First-principles data

[DFT (r2SCAN)] beta-V2N in P-31m: density = 6.21 g/cm³, energy above competing phases = -119 meV/atom, cohesive energy = 5.80 eV/atom, states at Fermi level = 0.51 per eV per atom [experimental value: density = 5.99 g/cm³ (hexagonal, theoretical density)]
[r²SCAN+rVV10] Fr2TeAt6 in Fm-3m: density = 7.04 g/cm³, energy above competing phases = -53 meV/atom